First-principles data

rev-vdW-DF2 run on HfZrCN [R3m] (remark: doubtful: it includes the strain energy of another functional's geometry) finished: ΔEf = -1.61 eV/atom
LDA run on KGeI3 [Pm-3m] finished: ΔEf = -1.14 eV/atom
GGA-PBE run on HfCrAl [Pm] finished: ΔEf = -0.25 eV/atom
LDA run on WTeO6 [P4mm] finished: ΔEf = -1.80 eV/atom